r2SCAN+rVV10 predicts that the reaction Mo(C6H6)(C6H6·H)* + H2 → MoH(C6H6)(C6H6·H)* + H* (with that H on an atom that held the fragment) on β-Si3N4(0001) with 6.0 OH and 6.0 NH per nm², carrying the product of O-H* + Mo(C6H6)2 → O-Mo(C6H6)(C6H6·H)* (1.50 nm² supercell) (remark: the slab has a lower form) has a Bader charge of the reacting O atom at the transition state of -1.58 e and a Bader charge of the reacting Mo atom at the transition state of 1.34 e.

transition-state theory on r2SCAN+rVV10 gives the reaction N-H* + MoO2Cl2 → N-MoO2Cl* + HCl on NH2/H-terminated Si(100)-(2×1) (one of each per dimer, all NH2 on the same side of the dimer row) (supercell area 1.18 nm², p_gas = 10 Pa) (remark: this method missed its lab check on sticking probabilities; the adsorbed by-product has given its proton to another atom) a log10 of the net rate per site in s⁻¹, ignoring competing reactions (150 °C) of 3.1, a log10 of the net rate per site in s⁻¹, ignoring competing reactions (250 °C) of 2.9, a log10 of the net rate per site in s⁻¹, ignoring competing reactions (350 °C) of 2.7 and a log10 of the net rate per site in s⁻¹, ignoring competing reactions (450 °C) of 2.4.

transition-state theory on r2SCAN+rVV10 gives the reaction Si(nPr)Cl3 → Si(nPr)Cl2* + Cl* (Si(nPr)Cl3 = trichloro(propyl)silane) on amorphous HfO2 with 6.7 OH per nm² (1.19 nm² cell, gas at 10 Pa) (remark: this method missed its lab check on sticking probabilities; a lower path may exist; includes a rearrangement of the surface; one patch of a glass that a learned potential made; other bonds change too; the product can fall back, so it assumes a further step that takes 1 s; with estimated vibrations) a log10 of the net rate per site in s⁻¹, ignoring competing reactions (150 °C) of 2.1, a log10 of the net rate per site in s⁻¹, ignoring competing reactions (250 °C) of 1.1, a log10 of the net rate per site in s⁻¹, ignoring competing reactions (350 °C) of -1.1 and a log10 of the net rate per site in s⁻¹, ignoring competing reactions (450 °C) of -3.0.

HSE06-D3(BJ)//r2SCAN+rVV10 predicts that the reaction O-H* + HfCp(NMe2)3 → O-Hf(NMe2)3* + CpH (HfCp(NMe2)3 = (cyclopentadienyl)tris(dimethylamido)hafnium) on wz-CoO(0001) with 5.7 bridging OH nm⁻², as a model of the native oxide on cobalt (1.40 nm² supercell) (remark: r2SCAN+rVV10 missed its lab check on barriers; a higher saddle may lie on the way; a lower path may exist; includes a rearrangement of the surface) has an activation barrier (from the adsorbed state) of 0.97 eV.

r2SCAN+rVV10 gives MoCl5 adsorbed on a full inhibitor layer of acetone (bound by acetone → C3H5O* + ½ H2; 4.7 per nm²) on bare (110) face of tungsten (1.48 nm² supercell) (remark: the adsorbed precursor is ionized, so this holds only at about one per cell) a shortest distance from the molecule's Cl to an inhibitor's H of 2.53 Å, a height of the precursor's Mo above the undisturbed layer's top heavy atom of 2.1 Å and a net Bader charge of the adsorbed molecule of -0.84 e.

r2SCAN+rVV10 predicts that the reaction O-H* + MoCl5 → O-MoCl4* + HCl at a full inhibitor layer of ethanol (bound by EtOH + OH* → C2H5O* + H2O; 3.4 per nm²), less one molecule per cell, on amorphous WO3 with 4.1 OH per nm² (a model of tungsten's native oxide) (1.46 nm² cell) (remark: not checked against measurements; one patch of a glass that a learned potential made) has a reaction energy (from the separated reactants to the separated products) of 0.70 eV.

RPBE//r2SCAN+rVV10 predicts that the reaction Ru(C6H6)(chd) → C12H13Ru* + H* (by C-H scission; Ru(C6H6)(chd) = (benzene)(1,3-cyclohexadiene)ruthenium) on TiN(111) + 1 ML O (next-layer N sites) + 1/3 ML H (on O) (0.93 nm² supercell) (remark: not checked against measurements; other bonds change too) has a reaction energy (from the separated reactants to the adsorbed products) of 2.73 eV.

transition-state theory on rev-vdW-DF2//r2SCAN+rVV10 predicts that MoO2Cl2 adsorbed on a full inhibitor layer of (dimethylamino)trimethylsilane (bound by SiMe3(NMe2) + H* → SiC3H9* + C2H7N; 2.3 per nm²) on hydroxylated rutile SnO2(110) carrying 4.7 terminal OH per nm² and 4.7 bridging OH per nm² (supercell area 1.29 nm², p_gas = 10 Pa) (remark: not checked against measurements; sensitive to the slab's thickness; with estimated vibrations) has a log10 of the equilibrium fractional coverage by the intact molecule, ignoring reactions (400 °C) of -11.8.

optB88-vdW//r2SCAN+rVV10 predicts that the reaction O-H* + Ru(cymene)(chd) → O-Ru(chd)(cymene·H)* (Ru(cymene)(chd) = (1,3-cyclohexadiene)(p-cymene)ruthenium) on OH-terminated a-MoO3 (4.1 OH/nm²) as a model for molybdenum native oxide (1.46 nm² supercell) (remark: r2SCAN+rVV10 missed its lab check on barriers; a lower path may exist; a spin crossing wasn't calculated; a structure isn't fully relaxed; its electronic state is in doubt; one patch of a glass that a learned potential made) has an activation barrier (from the adsorbed state) of 1.75 eV and a transition-state energy (relative to the separated reactants) of -0.38 eV.

rev-vdW-DF2//r2SCAN+rVV10 predicts that bis(cyclopentadienyl)ruthenium adsorbed on a-SiO2 surface covered with fluorine at 4.1 atoms/nm² (1.45 nm² supercell) (remark: not checked against measurements; one patch of a glass that a learned potential made; the slab has a lower form) has a molecular adsorption energy (negative if bound) of -0.53 eV.

r2SCAN+rVV10 gives the reaction [C6H6N]* + Si(NCO)4 → NCO* + [C6H6N]Si(NCO)3 at a full inhibitor layer of aniline (bound by aniline → C6H6N* + ½ H2; 5.4 per nm²), less one molecule per cell, on bare (111) face of copper (1.48 nm² supercell) (remark: an inhibitor lifts off the surface, over an unknown barrier; an unconfirmed saddle; its electronic state is in doubt) a Bader charge of the reacting Cu atom at the transition state of -0.03 e and a Bader charge of the reacting Si atom at the transition state of 3.29 e.

transition-state theory on rev-vdW-DF2//r2SCAN+rVV10 predicts that bis(ethylcyclopentadienyl)ruthenium adsorbed on a full inhibitor layer of (tert-butyl)(dimethylamino)dimethylsilane (bound by SiMe2(tBu)(NMe2) → SiC8H20N* + ½ H2; 1.9 per nm²), less one molecule per cell, on bare Ru(0001) (1.57 nm² cell) (remark: not checked against measurements; the inhibitors move aside, over an unknown barrier; with estimated vibrations) has a Arrhenius activation energy of molecular desorption (250 °C) of 1.66 eV, a log10 of the rate constant of molecular desorption in s⁻¹ (150 °C) of -1.3, a log10 of the rate constant of molecular desorption in s⁻¹ (250 °C) of 2.5 and a log10 of the rate constant of molecular desorption in s⁻¹ (350 °C) of 5.1.

HSE06-D3(BJ)//r2SCAN+rVV10 predicts that the reaction O-[C6H12BO2]* + MoO2Cl2 → O-MoO2Cl* + [C6H12BO2]Cl at a full inhibitor layer of pinacolborane (bound by HBpin + H* → BC6H12O2* + H2; 2.7 per nm²) on amorphous Al2O3 with 7.2×10¹⁴ OH/cm² (1.11 nm² supercell) (remark: not checked against measurements; an unconfirmed saddle; one patch of a glass that a learned potential made; the slab has a lower form) has a transition-state energy (relative to the separated reactants) of 0.18 eV and an activation barrier (from the adsorbed state) of 0.90 eV.

transition-state theory on HSE06-D3(BJ)//r2SCAN+rVV10 predicts that the reaction N-H* + Ru(dmbd)(CO)3 → N-Ru(CO)3(dmbd·H)* (Ru(dmbd)(CO)3 = tricarbonyl(2,3-dimethylbutadiene)ruthenium) on a-Si2N2O (NH2: 1.7 nm⁻², OH: 3.4 nm⁻², NH: 3.4 nm⁻²) (supercell area 1.18 nm², p_gas = 10 Pa) (remark: r2SCAN+rVV10 missed its lab check on sticking probabilities; a lower path may exist; its edge-sharing tetrahedra may be unusually reactive; one patch of a glass that a learned potential made; the slab has a lower form; with estimated vibrations) has a log10 of the rate constant of the reaction from the adsorbed state in s⁻¹ (250 °C) of -5.1.

optB88-vdW//r2SCAN+rVV10 predicts that the reaction Hf(OiPr)4 → C12H27HfO4* + H* (by C-H scission; Hf(OiPr)4 = tetraisopropoxohafnium) on bare (111) face of platinum (1.67 nm² supercell) (remark: r2SCAN+rVV10 missed its lab check on barriers; its electronic state is in doubt) has an activation barrier (from the adsorbed state) of 0.41 eV and a transition-state energy (relative to the separated reactants) of -2.18 eV.

optB88-vdW//r2SCAN+rVV10 predicts that a full inhibitor layer of hexanethiol (bound by HexSH → C6H13S* + ½ H2) on bare (110) face of molybdenum (5.9 molecules per nm² in a 1.54 nm² surface cell) (remark: r2SCAN+rVV10 missed its lab check on layers' densities and losses) has a mean reaction energy per molecule of -2.86 eV.

rev-vdW-DF2//r2SCAN+rVV10 predicts that the reaction Ru(acac)2(CO)2 → C12H13O6Ru* + H* (by C-H scission; Ru(acac)2(CO)2 = bis(acetylacetonato)dicarbonylruthenium) on bare (0001) face of cobalt (1.47 nm² supercell) (remark: r2SCAN+rVV10 missed its lab check on barriers; a higher saddle may lie on the way; an unconfirmed saddle) has a transition-state energy (relative to the separated reactants) of -1.49 eV.

transition-state theory on r2SCAN+rVV10 gives the reaction Mo(CO)6 → Mo(CO)5* + CO on OH/H2O-terminated GaN(0001), with OH on 3/4 and H2O on 1/4 of the topmost Ga atoms (supercell area 1.05 nm², p_gas = 10 Pa) (remark: not checked against measurements; the polar slab has an unscreened field; the slab has a lower form) a Arrhenius activation energy of desorption of the gaseous product (250 °C) of 0.10 eV, a log10 of the prefactor of desorption of the gaseous product in s⁻¹ (250 °C) of 13.8 and a log10 of the rate constant of desorption of the gaseous product in s⁻¹ (250 °C) of 12.9.

transition-state theory on r2SCAN+rVV10 predicts that the reaction O-H* + Ru(acac)3 → O-Ru(acac)2* + Hacac (Ru(acac)3 = tris(acetylacetonato)ruthenium) on hydroxylated ZrO2(-111) in the monoclinic phase, with 4.5 bridging OH/nm² (supercell area 1.33 nm², p_gas = 10 Pa) (remark: this method missed its lab check on sticking probabilities; a lower, reacted state exists; crowded by its periodic images) has a Arrhenius activation energy of the reaction from the adsorbed state (250 °C) of 0.82 eV, a log10 of the prefactor of the reaction from the adsorbed state in s⁻¹ (250 °C) of 12.4, a log10 of the rate constant of the reaction from the adsorbed state in s⁻¹ (250 °C) of 4.5, a log10 of the reverse rate constant in s⁻¹ (250 °C) of 4.3 and a log10 of the reaction probability per collision (250 °C) of -4.1.

HSE06-D3(BJ)//r2SCAN+rVV10 gives the reaction [C6H6N]* + MoCl5 → Cl* + [C6H6N]MoCl4 at a full inhibitor layer of aniline (bound by aniline + OH* → C6H6N* + H2O; 3.3 per nm²), less one molecule per cell, on hexagonal La2O3(0001) surface with a hydroxyl density of 10.0 OH/nm² (1.20 nm² supercell) (remark: not checked against measurements; the slab has a lower form; the surface has many forms, and lower ones may exist) a reaction energy (from the separated reactants to the separated products) of -1.31 eV.

optB88-vdW//r2SCAN+rVV10 gives the reaction MoF6 → MoF5* + F* on bare NiAl(110) (0.92 nm² cell) (remark: r2SCAN+rVV10 missed its lab check on barriers; a higher saddle may lie on the way; a lower path may exist; other bonds change too; the adsorbed molecule has a nearly broken bond) an activation barrier (from the adsorbed state) of 0.03 eV.